Simulation summary

PBEsol on HSE06 geometries gives a substitutional iron impurity at the germanium site (Fe_Ge) in rutile GeO2 (charge 0, spin 1, about D2h symmetry, nucleus: O with 3 Ge at 1.87 to 1.91 Å, 3.35 Å from the atom with the most spin, mean of 4 alike) an isotropic hyperfine interaction with the oxygen-17 nucleus of 0.06 MHz, an electron–nuclear dipolar coupling constant T for ¹⁷O (A∥ = A_iso + 2T) of -0.30 MHz, an eQV_zz/h at the ¹⁷O nucleus of 7.86 MHz and a Voronoi spin population of the atom of 0.001 electrons.
HISS predicts that Mg on Zn's site next to a vacancy of In in InGaZnO4 [P2/m] (with its cations ordered, on the In site with 6 O neighbours at a mean 2.19 Å, net spin 1 μB at charge 0 and 2 μB at charge -1, in a metastable form at charge 0) (remark: the same atoms are lower as another defect; may be a broken-symmetry spin state; the pair isn't bound at some charges) has a generalised configuration coordinate offset ΔQ between the 0 and -1 charge states of 3.72 amu^½ Å and a largest shift in atomic position between the relaxed 0 and -1 charge states of 0.24 Å.
LAK on r2SCAN geometries gives Zn2SnO4 (P4122) doped with W on 6.25% of the Sn sites (7.7×10²⁰ cm⁻³) (neutral dopants in a periodic supercell, undoped r2SCAN lattice parameters, without SOC) (remark: the same calculation in HSE06 missed its lab check; dopant states pin the Fermi level, so the carrier count is an estimate) a Fermi level with the valence band maximum set to zero of 3.138 eV and an optical band gap widening of 0.865 eV.
DFT-r2SCAN predicts that a free-standing 0.64 nm thick (100) film of W2N [I41/amd] (3 atomic layers, 300 K, current along [010]) (remark: not checked against measurements) has a ballistic conductance per unit width for a Fermi level shift of -0.2 eV of 4.94 G₀/nm, a ballistic conductance per unit width for a Fermi level shift of -0.1 eV of 5.60 G₀/nm, a ballistic conductance per unit width for a Fermi level shift of +0.1 eV of 5.12 G₀/nm and a ballistic conductance per unit width for a Fermi level shift of +0.2 eV of 5.63 G₀/nm.
r2SCAN+rVV10 predicts that the reaction NH3(g) → N(surface) + 3/2 H2(g) on N-covered Ir(100) at a coverage of 13.6 N atoms/nm², starting from the clean surface (A = 1.18 nm² per surface cell) (remark: this method missed its lab check; a rebuilt layer, which a real surface needn't reach) has a mean reaction energy between zero coverage and this coverage of 1.28 eV.
one-shot HSE06 on r2SCAN+rVV10 orbitals and geometries gives a free-standing (112) film of 8 cation layers cut from tetragonal (P42/nmc) HfO2 (indexed on a 3.6 × 3.6 × 5.2 Å cell, with 1 × (O replaced by NH) on each face per 36 Å² cell) (remark: not checked against measurements; the bare film is only metastable; it may have no barrier to the lower form; sensitive to the arrangement of H; only metastable) an ionisation energy minus that of the adsorbate-free film (taken from the bulk valence band edge, mean of both sides) of 0.26 eV.
HSE06-D3(BJ)//r2SCAN+rVV10 predicts that the reaction O-AlH2(NMe3)* + NH3 → O-AlH(NH2)(NMe3)* + H2 (co-reactant's ligand exchange; following O-H* + AlH3(NMe3) → O-AlH2(NMe3)* + H2; the grafted Al is bonded to one O of the surface) on α-cristobalite SiO2(101) surface with 4.9 single silanol groups/nm² (lateral cell size 1.63 nm²) has an E_LUMO − E_vac of the slab after reaction, with any gaseous byproduct removed of -0.72 eV.
DD-PBE0 on HSE06 geometries gives a hafnium–hafnium defect pair (Hf_Al–Hf_Al) in theta-Al2O3 (charge +1, spin 1/2, on the Al site with 6 O at a mean 1.93 Å and the Al site with 6 O at a mean 1.93 Å, about Cs symmetry, nucleus: Hf with 6 O at 2.02 to 2.15 Å, part of the defect and with the most spin, mean of 2 alike) (remark: hardly checked against measurements for such a metal; the orbital term is left out, and may be large; the isotropic part lacks core polarization) an A_iso(¹⁷⁷Hf) of -44.4 MHz and a dipolar ¹⁷⁷Hf hyperfine coupling constant T (A∥ = a_iso + 2T) of -10.7 MHz.
DFT-r2SCAN gives a magnesium–chlorine defect pair (Mg_Si–Cl_C) in 4H-SiC (ground-state configuration in each charge state) (remark: not checked against measurements) a relaxation volume ΔV_rel of the 0 charge state of 17.0 Å^3, a strain derivative of the formation energy in charge state 0 under tensile biaxial strain in the (001) plane of -437 meV/%, a lowest slope of formation energy vs. tensile strain among defect orientations, uniaxial stress along [100], charge 0 of -223 meV/% and a maximum ∂E_form/∂ε over orientations, uniaxial tension along [100] with lateral relaxation, charge state 0 of -146 meV/%.
r2SCAN+rVV10 with HSE06 band edges predicts that a substitutional bismuth impurity at the selenium site (Bi_Se) in α-GeSe (remark: a further charge may be stable; this method missed its lab check) has a most positive thermodynamically stable charge state of 1 e and a lowest stable charge state q of -1 e.
DFT-r2SCAN predicts that a zinc–sulfur defect pair (Zn_Si–S_Si) in Si-I (ground-state configuration in each charge state) has a lowest principal value of the force dipole tensor at defect charge q = +1, Fermi level at the top of the valence band (positive when it dilates the crystal) of -4.1 eV, an intermediate principal value of the force dipole tensor (elastic dipole, positive for dilation of the crystal) in the +1 charge state, EF at the valence band top of 2.9 eV and an elastic dipole tensor, max. principal value (q = +1, EF at VBM, > 0 for expansion) of 3.1 eV.
HSE06 on r2SCAN geometries predicts that a Ga atom (bonded to 4 O; 3.88 Å from the defect) at an O vacancy holding two H (charge +2; as one H on metal and a hydroxyl; the missing O was bonded to 3 Ga; nearest metals Ga at 1.9 Å, Ga at 1.9 Å, Ga at 3.1 Å, Ga at 3.8 Å and Ga at 3.9 Å) in amorphous In-Ga mixed oxide with a molar In-to-Ga ratio of 1:5 (remark: such values missed their lab check; a learned potential made the glass) has a nuclear quadrupole coupling constant C_Q of ⁷¹Ga of 23.4 MHz.
PBEsol on rescaled r2SCAN geometries predicts that a bromine interstitial (Br_i) in RuSi [Pm-3m, no. 221] (another low-energy configuration, substitutional Br on the Si sublattice with the ejected Si left off-lattice, Br with 8 Ru and 7 Si neighbors and 0.13 Å from the closest Si site of the perfect crystal) (remark: not checked against measurements; the small cell strains the interstitial, raising its energy) has an energy relative to r2SCAN's most stable site (Br next to 2 Si and 4 Ru, host Si displaced off the lattice sites), without zero-point energy of 0.08 eV.
r2SCAN+rVV10 predicts that P21/c-phase ZrO2 with 6.25% of cation sites La, 6.25% of cation sites Sc and 3.12% of O sites vacant to compensate charge (stress-free, Zr28La2Sc2O62 SQS supercell, one configuration) (remark: not checked against measurements) has an average high-frequency dielectric constant ε∞ of 4.80.
harmonic transition-state theory on optB88-vdW//rev-vdW-DF2 predicts that the Ni2Al3(10-11) surface reaction AlH2(N(CH3)2) → AlH2 + N(CH3)2 (Al termination, all species adsorbed) (remark: the same calculation in rev-vdW-DF2 missed its lab check on barriers; only an estimate, as no saddle converged) has a log10 k_fwd (s⁻¹) at 200 °C of 5.2, a log10 k_fwd (s⁻¹) at 300 °C of 6.6, a log10 k_fwd (s⁻¹) at 400 °C of 7.5, a 300 °C reverse rate constant per site at unit coverages, log10(k/s⁻¹) of 7.7 and a log10 of the reactive sticking coefficient at 300 °C of 0.0.
harmonic transition-state theory on r2SCAN+rVV10//rev-vdW-DF2 gives hydrogen transfer from CH3C(O)CHC(CH2)O* to the Sc/Si-terminated ScSi(010) surface (c < a < b axis convention) to give CH2C(O)CHC(CH2)O* and H* (remark: the same calculation in rev-vdW-DF2 missed its lab check on barriers) a log10 k_fwd (s⁻¹) at 200 °C of 5.1, a log10 k_fwd (s⁻¹) at 300 °C of 6.4, a log10 k_fwd (s⁻¹) at 400 °C of 7.3 and a 300 °C reverse rate constant per site at unit coverages, log10(k/s⁻¹) of 5.0.
harmonic transition-state theory on r2SCAN+rVV10//rev-vdW-DF2 gives the transfer of one hydrogen atom from adsorbed Mo(NH3)(PF3)5 to the Mo/N-terminated β-Mo2N(001) surface to leave adsorbed Mo(NH2)(PF3)5 (remark: the same calculation in rev-vdW-DF2 missed its lab check on barriers) a log10 k_fwd (s⁻¹) at 200 °C of 7.9, a log10 k_fwd (s⁻¹) at 300 °C of 8.7, a log10 k_fwd (s⁻¹) at 400 °C of 9.3 and a 300 °C reverse rate constant per site at unit coverages, log10(k/s⁻¹) of -1.6.
r2SCAN+rVV10 gives the reaction Al(acnac)3* → Al vacancy + Al(acnac)3(g) (acnac = 4-iminopent-2-en-2-olate) at a top Al atom (originally bonded to 5 F) on fivefold-coordinated site on the α-AlF3 (01-12) surface (A = 1.92 nm² per surface cell) (remark: not checked against measurements; a state may be metastable) an etch product desorption energy of 4.49 eV.
DFT-r2SCAN predicts that an O atom (bonded to 4 Zn; 2.81 Å from the defect) at an O vacancy (charge +2; the missing O was bonded to 2 Ga and 2 Zn; nearest metals Zn at 2.1 Å, Ga at 2.2 Å, Ga at 2.5 Å, Zn at 2.6 Å and Zn at 3.1 Å) in amorphous Ga-Zn mixed oxide with a molar Ga-to-Zn ratio of 1:2 (remark: such values missed their lab check; a learned potential made the glass; includes a lasting rearrangement of the glass; the sign means little, as η is near 1) has a nuclear quadrupole coupling constant C_Q of ¹⁷O of -0.87 MHz and a quadrupolar asymmetry of 0.99.
PBE0-D3(BJ)//ωB97X-D3(BJ) gives the gas-phase ion-pair formation e⁻ + BMe2(NiPr2) → BMe(NiPr2)⁺ + CH3⁻ + e⁻ (remark: not checked against measurements) a thermochemical onset at 0 K of 9.40 eV.
RPBE on rescaled rev-vdW-DF2 geometries gives Pd-substituted Cu(100) (one host atom replaced in the top layer) (remark: the same calculation in rev-vdW-DF2 missed its lab check on pure metals) an E_f(Pd_Cu) with respect to solid Pd and Cu of -0.44 eV and an E_seg (vs. equivalent site 5.4 Å deep, negative when this site is preferred) of -0.02 eV.
dielectric-dependent r2SCAN hybrid on r2SCAN geometries predicts that interstitial Be at the P core of the 90° Shockley partial in InP [F-43m, no. 216] (Burgers vector 1/6⟨112⟩, line along ⟨110⟩, glide plane (111), core structure: glide set, with the double-period reconstruction, one defect per 16.7 Å of line) (remark: the same calculation in r2SCAN missed its lab check in Si) has a segregation energy from the bulk (charge state +2) to the dislocation core (charge state 0), Fermi level at mid-gap, sign chosen so that positive means attraction of 1.35 eV.
LDA on r2SCAN+rVV10 geometries predicts that the short-circuited Ir/o-Hf0.5Zr0.5O2/Ir heterostructure (polar Pca2_1 phase, all layers (111)-oriented) (6 cation planes thick, ordered alloy, fcc Ir strained to fit the film, abrupt single-domain model, polarization counted from cubic fluorite, with 1/2 O removed and 1/2 N added for each outermost cation at its top interface, polarized away from the top interface) (remark: not checked against measurements) has an out-of-plane electric field Ez inside the film (negative if antiparallel to P) of 1.7 MV/cm.
DFT-r2SCAN predicts that a substitutional fluorine impurity at the oxygen site (F_O) in cubic Y2O3 [Ia-3, no. 206] (M_tot = 0 μ_B at q = +1, M_tot = 1 μ_B at q = 0) (remark: from an extrapolated curve; such values missed their lab check) has an energy released on relaxing charge state 0 from the equilibrium geometry of charge state +1 to its own of 1.16 eV and a Huang–Rhys S of the final charge state 0 after a vertical transition at the geometry of charge state +1 of 31.
DFT-r2SCAN gives an H atom (of a hydroxyl; nearest O at 0.986 and 1.89 Å; its O has Zn at 1.97 Å (which has 4 O), Zn at 1.97 Å (4 O), Zn at 2.10 Å (4 O)) at interstitial H (charge +1; as a hydroxyl; nearest metals Zn at 2.4 Å, Zn at 2.5 Å, Zn at 2.6 Å, Ga at 2.9 Å and Zn at 3.2 Å) in non-crystalline In–Ga–Zn oxide with [In]:[Ga]:[Zn] = 2:1:3 (remark: such values missed their lab check, which had only other elements; a learned potential made the glass; includes a lasting rearrangement of the glass) a C_Q (e²qQ/h) of ²H of 0.235 MHz and a quadrupolar asymmetry of 0.01.
B3LYP-D4/C-PCM predicts that the fifth intermediate in the aqueous cleavage of the Si-O bond of Si(OSiH3)F2-OSiH3 (a cluster model of SiO2) by OH⁻ (6 further explicit waters, etchant at 1 mol/L, associative path; at this point: adduct) has a Si–O distance to the leaving group of 1.913 Å.
harmonic transition-state theory on rev-vdW-DF2 gives the reaction Si3H8* → SiH3SiH2SiH2* + H* on Ni/Si-terminated NiSi(111) precovered with 1.9 dmap per nm² (1.54 nm² cell, dmap: 1-dimethylamino-2-propoxide) (remark: this method missed its lab check on clean surfaces' barriers; an adsorbed state may be short-lived; it may split as it lands; the layer has a lower arrangement that the search missed; getting through the layer probably has a higher barrier; no saddle, as the path falls straight to the products) a log10 k_fwd (s⁻¹) at 200 °C of 10.8, a log10 k_fwd (s⁻¹) at 300 °C of 10.9 and a log10 k_fwd (s⁻¹) at 400 °C of 11.0.
rev-vdW-DF2 with HSE06 band edges predicts that a substitutional lithium impurity at the gallium site (Li_Ga) in luzonite Ga0.75Al0.25As (chemically ordered alloy, elemental reservoirs (Δμi = 0 for all species)) (remark: not checked against measurements) has a midgap formation energy of 0.52 eV and a most stable charge state with the Fermi level at midgap of -2 e.
optB88-vdW on rev-vdW-DF2 geometries gives an ordered monolayer of the alcohol C8H18O (R-OH → RO* + ½ H2, R = octyl) on Rh(111) (clean surface) (2-molecule cell, 4.6 molecules/nm²) (remark: this kind of calculation missed its lab check; such changes were mostly too negative; noisy by about 0.05 eV) a work-function modification Δϕ due to the coating of -1.52 eV.
LAK on r2SCAN geometries gives an O atom (bonded to 1 In and 2 Ga at 1.83 to 2.36 Å) in amorphous In-Ga oxide (In:Ga = 1:2) (defect-free, quenched sample 3) (remark: such values missed their lab check; a learned potential made the glass) a nuclear quadrupole coupling constant C_Q of ¹⁷O of 4.89 MHz.
CCSD(T)//ωB97X-D3(BJ) predicts that the gas-phase dissociative electron attachment e⁻ + La(NMe2)2(OH) → La(NMe2)2⁻ + OH (remark: not checked against measurements) has a thermochemical onset at 0 K of 4.41 eV.
PBE0-D3(BJ)/SMD//B3LYP-D4 predicts that the aqueous cleavage of the Ge-Ge bond of GeH2(GeH3)-GeH3 (a cluster model of germanium) by HF (no further explicit waters, etchant at 1 mol/L, direct path with no adduct) (remark: this method missed its lab check; the change with temperature is unreliable; ωB97M-V's barriers for Ge and SiGe are far above those from measured etch rates) has a log10 of the pseudo-first-order Eyring rate constant per bond in s⁻¹ at 80 °C and 1 mol/L etchant of -16.6.